DFT results

Crystal & Space group & Theory & Density of electronic states g(E) within roughly 0.2 eV on either side of the Fermi level [states/eV per atom] \\
\hline
Hf$_{3}$N$_{2}$ & R$\bar{3}$c, No. 167 & DFT (r2SCAN) & 0.353 \\